{"formula": "BiIn4Te3", "sg": "I4/mmm", "xc": "the Boltzmann equation for a metal (r2SCAN, scaled by Ziman's formula, with PBEsol's spin-orbit correction)", "phonon-limited resistivity at 77 K by Ziman's formula [μΩ cm]": 5.45}